Computed values

When an O atom (in C2H5O3Zn; bonded to H and O; accepting an H bond from O, donating an H bond to O) of the adsorbed product of the step O-ZnEt* + O3 → O-Zn(CH2CH2-OOOH)* (earlier: ZnEt2 binds at O-H and loses Et as C2H6) on hydroxylated wurtzite ZnO(0001), with 5.6 bridging OH per nm² (coverage 0.92 per nm²) is calculated with r²SCAN on r²SCAN+rVV10 geometries (remark: the slab has an unscreened polarization field; the product may have lower forms; less sure, as electrons probably drifted into a level that the hole pulls down), the Bader charge on core-ionised O, counting the hole's positive charge is -0.40 e and the adsorbate Bader electron gain in the core-hole state (overstates charge transfer) is 0.23.

When an O atom (bonded to P) of gaseous phosphoryl chloride (POCl3) (isolated molecule) is calculated with r²SCAN on r²SCAN+rVV10 geometries, the Bader effective charge of oxygen in the ground state is -1.37 e and the Bader charge on core-ionised O, counting the hole's positive charge is -0.77 e.

When a surface O atom (bonded to Si, and to Ga of the adsorbate; 0.9 Å below the adsorbate-free surface's top heavy atom) beside reacted GaMe3 (split into C2H6Ga (on O) and CH3 (on Si)) on dehydrated a-SiO2 surface carrying free OH groups (1.4 per nm²) alongside strained, exposed Si atoms (adsorption density 0.69 nm⁻²) is calculated with r²SCAN on r²SCAN+rVV10 geometries (remark: one small patch, and a learned potential made the glass; the surface is metastable, as it has a lower form; other products may be lower), the Bader effective charge of oxygen in the ground state is -1.47 e and the Bader charge on core-ionised O, counting the hole's positive charge is -0.84 e.

When a single O atom inserted into amorphous Ti35Si22N43 (in one cell, at the highest saddle of the easiest endless path, with nearby atoms Si 1.70, Ti 1.98, Ti 2.09 Å away) is calculated with DFT-r2SCAN (remark: a learned potential made the glass), the Bader charge on O is -1.49 e, the O partial volume (approx.) is 3.8 Å3, the change in the cell's magnetic moment on adding O is 1.14 μB and the maximum atomic displacement in the host (occurring for Si) is 0.76 Å.

We ran DFT-r2SCAN on a Pb-for-Al substitution (Pb_Al) in alpha-alumina (in the q = +1 charge state) and found that its average Bader charge of 3 O atoms 2.0 Å from the defect center is -1.45 e, its average Bader charge of 3 O atoms 2.2 Å from the defect center is -1.54 e, its average Bader charge of 4 Al atoms 2.9 Å from the defect center is 2.51 e, its average Bader charge of 3 O atoms 3.2 Å from the defect center is -1.67 e and its average Bader charge of 2 Al atoms 3.2 Å from the defect center is 2.51 e.

We ran r²SCAN on r²SCAN+rVV10 geometries on a surface O atom (bonded to O and 3 Hf; 2.2 Å below the adsorbate-free surface's top heavy atom; one of 2 alike) beside reacted ClF3 (split into ClF2 (on Hf) and F (on Hf)) on monoclinic HfO2(-111) hydroxylated to 2.3 bridged and 2.3 terminal OH groups/nm² (adsorption density 0.76 nm⁻²) (remark: other products may be lower) and found that its Bader effective charge of oxygen in the ground state is -0.68 e and its spread of the O 1s initial-state shifts across like atoms (highest minus lowest) is 0.29 eV.

When a surface O atom (bonded to Si, and to Mo of the adsorbate; level with the adsorbate-free surface's top heavy atom) beside the adsorbed product of the step O-H* + MoO2Cl2 → O-MoO2Cl* + HCl on dimerized Si(100) (2×1) fully covered by OH/H pairs, one per dimer, with the OH groups in line along one side of the row (adsorption density 0.85 nm⁻²) is calculated with r²SCAN on r²SCAN+rVV10 geometries (remark: the product may have lower forms), the Bader effective charge of oxygen in the ground state is -1.33 e and the Bader charge on core-ionised O, counting the hole's positive charge is -0.82 e.

We ran DFT-r2SCAN on an O atom (bonded to 1 Si at 1.65 Å and 2 Hf at 2.04 to 2.15 Å; bonded to the added Si; 4.6 Å into the amorphous HfO2 from the electrode's outer plane) at Si on Hf's site (3.2 Å into the amorphous HfO2 from the electrode's outer plane) in a stack of metal-insulator-metal stack (amorphous HfO2, Ti3AlC(001) electrodes) (remark: one small model of the interface; the stack's own moments are left out) and found that its Bader atomic charge QB(O) in the electronic ground state is -1.52 e and its number of extra electrons on the core-ionised atom in bands within approximately 1 eV of the Fermi level is 0.00.

We ran DFT-r2SCAN on a Ge-for-Ga substitution (Ge_Ga) in beta-gallium oxide (net charge +1, at the Ga lattice position having 4 O atoms 1.84 to 1.87 Å away) and found that its average Bader charge of 4 O atoms 1.8 Å from the defect center is -1.29 e, its q_Bader(Ga) for one atom 3.0 Å from the defect center is 1.92 e, its q_Bader(Ga) for one atom 3.1 Å from the defect center is 1.92 e, its average Bader charge of 3 O atoms 3.3 Å from the defect center is -1.30 e, its average Bader charge of 3 Ga atoms 3.3 Å from the defect center is 2.00 e and its average Bader charge of 2 Ga atoms 3.4 Å from the defect center is 2.00 e.

When an O atom (in C6O6W; bonded to C; 3.0 Å above the adsorbate-free surface's top heavy atom; one of 4 alike) of reacted W(CO)6 (inserted into a surface Si-N bond) on a-Si3N4 with 4.3 NH2/nm² and 4.3 NH/nm² (adsorption density 0.86 nm⁻²) is calculated with r²SCAN on r²SCAN+rVV10 geometries (remark: one small patch, and a learned potential made the glass; the surface is metastable, as it has a lower form; other products may be lower), the Bader effective charge of oxygen in the ground state is -1.16 e, the Bader charge on core-ionised O, counting the hole's positive charge is -0.70 e, the adsorbate Bader electron gain in the core-hole state (overstates charge transfer) is 0.13 and the spread of the O 1s initial-state shifts across like atoms (highest minus lowest) is 0.06 eV.

We ran DFT-r2SCAN on Pd on Zr's site in monoclinic ZrO2 (P21/c) (charge -2, atom: O with 1 Pd at 1.97 Å and 2 Zr at 2.00 to 2.15 Å, 2.0 Å from the defect) and found that its ground-state partial charge on oxygen from Bader analysis is -1.16 e and its O Bader charge variation ΔQ with respect to the perfect lattice is 0.14 e.

When a Zn antisite on the Ga site neighboring a Mg-for-Zn substitution (Zn_Ga–Mg_Zn) in IGZO (P2/m, #10) (row-ordered Ga/Zn, charge state -1) is calculated with DFT-r2SCAN, the q_Bader(O) for one atom 1.3 Å from the defect center is -1.34 e, the q_Bader(O) for one atom 1.5 Å from the defect center is -1.38 e, the q_Bader(Zn) for one atom 1.6 Å from the defect center is 1.32 e, the O QTAIM charge (single atom, 2.7 Å from the defect centre, lower-valued of 2 site types there) is -1.38 e, the net Bader charge of one oxygen atom located 2.7 Å from the center of the defect, for the higher-valued of 2 kinds of site there is -1.29 e and the O QTAIM charge (single atom, 2.8 Å from the defect centre, lower-valued of 2 site types there) is -1.37 e.

We ran DFT-r2SCAN on a Mg-for-Hf substitution neighboring a C-for-O substitution (Mg_Hf–C_O) in ordered Hf0.5Zr0.5O2 (Pc, #7) (+2 charge state, polar o-phase, Hf and Zr ordered on alternate (001) planes, O site with O–Hf = 2.04–2.13 Å (×2) and O–Zr = 2.17 Å (×1)) and found that its q_Bader(O) for one atom 1.4 Å from the defect center is -1.31 e, its q_Bader(O) for one atom 1.6 Å from the defect center is -1.32 e, its q_Bader(O) for one atom 2.3 Å from the defect center is -1.41 e, its q_Bader(O) for one atom 2.6 Å from the defect center is -1.37 e, its q_Bader(Hf) for one atom 2.9 Å from the defect center is 2.58 e and its q_Bader(Zr) for one atom 3.1 Å from the defect center is 2.64 e.

We ran DFT-r2SCAN on oxygen trapped by the silicon vacancy in ruthenium monosilicide (Pm-3m, #221) (O coordinated by 1 Si) and found that its Bader charge on O is -1.38 e and its QTAIM atomic basin volume of O is 9.8 Å3.

We ran r²SCAN on r²SCAN+rVV10 geometries on a surface O atom (bonded to H and 2 Ir; donating an H bond to F; 0.4 Å above the adsorbate-free surface's top heavy atom) beside reacted HF (split into F (on Ir) and H (on O)) on Ir(111) with one fcc-bound O atom per four top-layer Ir atoms (2×2 periodicity) (adsorption density 0.98 nm⁻²) (remark: other products may be lower) and found that its Bader effective charge of oxygen in the ground state is -1.02 e and its Bader charge on core-ionised O, counting the hole's positive charge is -0.75 e.

We ran DFT-r2SCAN on a Ge-for-La substitution (Ge_La) in A-lanthanum oxide (in the q = -1 charge state) and found that its average Bader charge of 2 O atoms 1.9 Å from the defect center is -1.37 e, its q_Bader(O) for one atom 2.1 Å from the defect center is -1.41 e, its 2-atom average QTAIM charge for the lower-valued of 2 kinds of O site 3.2 Å from the defect centre is -1.41 e, its net Bader charge of one oxygen atom located 3.2 Å from the center of the defect, for the higher-valued of 2 kinds of site there is -1.34 e, its average Bader charge of 2 La atoms 3.4 Å from the defect center is 2.08 e and its q_Bader(O) for one atom 3.4 Å from the defect center is -1.37 e.

We ran DFT-r2SCAN on a B-for-Mg substitution (B_Mg) in magnesium oxide (in the q = -1 charge state) and found that its q_Bader(O) for one atom 1.4 Å from the defect center is -1.78 e, its average Bader charge of 4 O atoms 2.4 Å from the defect center is -1.62 e, its average Bader charge of 4 Mg atoms 2.6 Å from the defect center is 1.67 e, its q_Bader(O) for one atom 3.0 Å from the defect center is -1.64 e, its average Bader charge of 4 Mg atoms 3.0 Å from the defect center is 1.67 e and its q_Bader(O) for one atom 3.3 Å from the defect center is -1.67 e.

We ran DFT-r2SCAN on an O atom (bonded to 3 Hf at 2.04 to 2.08 Å; 3.8 Å into the monoclinic HfO2(010) from the electrode's outer plane) in a stack of monoclinic HfO2(010) between Pt(111) electrodes (remark: one small model of the interface) and found that its Bader atomic charge QB(O) in the electronic ground state is -1.32 e and its number of extra electrons on the core-ionised atom in bands within approximately 1 eV of the Fermi level is 0.00.

We ran DFT-r2SCAN on a single O atom inserted into amorphous Ta2N (one simulation box, energy maximum along the lowest-barrier percolating route, surrounded by Ta at 1.95, 2.00 and 2.00 Å) (remark: a learned potential made the glass) and found that its Bader charge on O is -1.23 e, its O partial volume (approx.) is 6.5 Å3 and its maximum atomic displacement in the host (occurring for N) is 0.38 Å.

We ran r²SCAN on r²SCAN+rVV10 geometries on an O atom (bonded to H and C) of intact adsorbed acetic acid on adsorbate-free (100) surface of Si0.5Ge0.5 with p(2×2)-ordered tilted dimers (adsorption density 0.82 nm⁻²) (remark: one random arrangement of the alloy; less sure, as electrons probably drifted into a level that the hole pulls down) and found that its Bader charge on core-ionised O, counting the hole's positive charge is -0.74 e and its adsorbate Bader electron gain in the core-hole state (overstates charge transfer) is 0.52.

When Mg on Ge's site in alpha-quartz GeO2 (P3121) (charge -2) is calculated with DFT-r2SCAN, the q_Bader(O) for one atom 4.1 Å from the defect center is -1.26 e.

We ran r²SCAN on r²SCAN+rVV10 geometries on an O atom (in C4CrO4; bonded to C; one of 2 alike) of reacted Cr(CO)6 (split into C4CrO4 (on Ru) and 2 × CO (on Ru)) on pristine Ru(0001) (adsorption density 0.99 nm⁻²) (remark: other products may be lower; a charge-transfer final state, so the main line may lie higher) and found that its Bader charge on core-ionised O, counting the hole's positive charge is -0.72 e and its adsorbate Bader electron gain in the core-hole state (overstates charge transfer) is 0.91.

When a H interstitial defect neighboring a vacancy on the Be sublattice (H_i–V_Be) in wurtzite beryllium oxide (charge -1, atom: O with 1 H at 1.00 Å and 3 Be at 1.68 Å, 1.0 Å from the defect) is calculated with DFT-r2SCAN, the ground-state partial charge on oxygen from Bader analysis is -1.61 e and the O Bader charge variation ΔQ with respect to the perfect lattice is 0.11 e.

When an O atom (bonded to 4 Hf at 2.18 to 2.33 Å; 2.2 Å from the defect's centre; 4.6 Å into the amorphous HfO2 from the electrode's outer plane) at an O vacancy (3.3 Å into the amorphous HfO2 from the electrode's outer plane) in a stack of pair of Ru(0001) electrodes separated by amorphous HfO2 is calculated with DFT-r2SCAN (remark: one small model of the interface; the stack has a lower, rebuilt form), the Bader atomic charge QB(O) in the electronic ground state is -1.43 e and the number of extra electrons on the core-ionised atom in bands within approximately 1 eV of the Fermi level is 0.00.